| compound | symmetry | functional | result |
|---|---|---|---|
| tetragonal Rb₂HfBr₆ | #87 | r²SCAN+rVV10 | volume 32.8 Å³/atom |
| monoclinic La₂MgZrO₆ | #11 | DFT-r2SCAN | volume 13.4 Å³/atom |
| tetragonal MgSb₂O₄ | #135 | DFT-r2SCAN | electronic permittivity by r2SCAN 4.28 |
| MgGaCl3 | Pm-3m | r²SCAN+rVV10 | energy of formation -1.58 eV/atom |